tetragonal C1 Ge2 Sn3 [No. 119], +2% uniaxial strain parallel to [001]; DFT (LDA); density of states within about 0.2 eV of the Fermi level 0.172 states/eV per atom; energy relative to the unstrained cell 2.088 meV/atom; uniaxial stress, positive in tension 1.460 GPa